Computed values

We ran DFT-PBE on Ru2PtNi (space group P2/m) (external pressure of 12 GPa) and found that its maximum distance from Ni to its first-shell neighbors is 2.657 Å and its volume strain ε_V is -4.003 %. When CoNiGeSi (space group Pmm2) (biaxially strained by +2.4% in the (010) plane) is calculated with DFT-PBEsol, the maximum distance from Ni to its first-shell neighbors is 2.447 Å and the lattice strain perpendicular to the (010) planes is -3.609 %.